At the r²SCAN level, isoferroplatinum (FePt3) shows a square root of the per-axis mean-square displacement (MSD) of Fe at 298 K of 0.073 Å and a square root of the per-axis mean-square displacement (MSD) of Pt at 298 K of 0.064 Å.

According to r²SCAN, AgGaS2 (space group Pna21) has a square root of the per-axis mean-square displacement (MSD) of Ag at 298 K of 0.165 Å, a square root of the per-axis mean-square displacement (MSD) of Ga at 298 K of 0.104 Å and a square root of the per-axis mean-square displacement (MSD) of S at 298 K of 0.112 Å.

At the r2SCAN+U level, SrTi4O8 (space group P-1, No. 2) shows a square root of the per-axis mean-square displacement (MSD) of Sr at 298 K of 0.105 Å, a square root of the per-axis mean-square displacement (MSD) of Ti at 298 K of 0.076 Å and a square root of the per-axis mean-square displacement (MSD) of O at 298 K of 0.082 Å.

At the r²SCAN level, KV5S8 (space group Cm, No. 8) shows a square root of the per-axis mean-square displacement (MSD) of K at 298 K of 0.150 Å, a square root of the per-axis mean-square displacement (MSD) of V at 298 K of 0.081 Å and a square root of the per-axis mean-square displacement (MSD) of S at 298 K of 0.081 Å.

At the r²SCAN level, tetragonal scheelite bismuth vanadate (space group I4_1/a, No. 88) shows a square root of the per-axis mean-square displacement (MSD) of Bi at 298 K of 0.102 Å, a square root of the per-axis mean-square displacement (MSD) of V at 298 K of 0.072 Å and a square root of the per-axis mean-square displacement (MSD) of O at 298 K of 0.099 Å.

At the r2SCAN+rVV10 level, Ca2LaInTe4 (space group P2/m, No. 10) shows a square root of the per-axis mean-square displacement (MSD) of Ca at 298 K of 0.119 Å, a square root of the per-axis mean-square displacement (MSD) of La at 298 K of 0.106 Å, a square root of the per-axis mean-square displacement (MSD) of In at 298 K of 0.136 Å and a square root of the per-axis mean-square displacement (MSD) of Te at 298 K of 0.112 Å.

At the r2SCAN+rVV10 level, SrCuSbSe3 (space group P21/m) shows a square root of the per-axis mean-square displacement (MSD) of Sr at 298 K of 0.118 Å, a square root of the per-axis mean-square displacement (MSD) of Cu at 298 K of 0.145 Å, a square root of the per-axis mean-square displacement (MSD) of Sb at 298 K of 0.128 Å and a square root of the per-axis mean-square displacement (MSD) of Se at 298 K of 0.114 Å.

According to r2SCAN+rVV10, rock-salt magnesium telluride has a square root of the per-axis mean-square displacement (MSD) of Mg at 298 K of 0.124 Å and a square root of the per-axis mean-square displacement (MSD) of Te at 298 K of 0.101 Å.